V2Ru3 [I4/mmm] / OFR2 / density of states within about 0.2 eV of the Fermi level 0.810 states/eV per atom
NpSi₂ [C2/c, monoclinic], +3% biaxial strain in the (010) plane / PBEsol / net magnetic moment 0.00 μB per atom
Ga2InPAs2 [P3m1], +1.5% biaxial strain in the (0001) plane / HSE06 / lattice constant a 4.126 Å / lattice constant c 19.84 Å / density 4.938 g/cm³ / mean distance to the nearest neighbour 2.461 Å / shortest distance from As to its first shell of neighbours 2.462 Å / longest distance from As to its first shell of neighbours 2.635 Å
TlAgPtF6 [P312] / PBEsol (remark: without LO-TO splitting) / highest zone-center phonon frequency 551 cm⁻¹
SnO₂ [I4/m, tetragonal] / HSE06 / calculated band gap 3.61 eV [experiment: SnO2 (rutile, P42/mnm): band gap 3.7 eV (0 K)]
LaTaN2O [Fmmm], +1.5% biaxial strain in the (001) plane / PET-MAD-S 1.6+D3(BJ) (machine-learned potential) / volume 13.3 Å³ per atom
Mg₂SnS₄ [Fd-3m, cubic] / mTASK / hole mass (harmonic mean over directions) 0.527 m_e
CO₂-III [Cmce, orthorhombic] / HISS / mean electron effective mass 0.71 electron masses
half-Heusler ErNiBi / HSEsol / volume 21.1 Å³ per atom
Ir3Fe [Cmcm], -1% biaxial strain in the (001) plane / HSE06 / calculated band gap 0.00 eV
Cd₂Al₂O₄Se [P-3m1, trigonal] / HSE06+D3(BJ) / calculated band gap 0.00 eV
Ti₃IrCo₂ [P-3m1, trigonal], +2% uniaxial strain along [1-100] / PBEsol / lattice constant a 4.292 Å / lattice constant c 10.31 Å / density 9.290 g/cm³ / mean distance to the nearest neighbour 2.534 Å / shortest distance from Ir to its first shell of neighbours 2.597 Å / longest distance from Ir to its first shell of neighbours 3.053 Å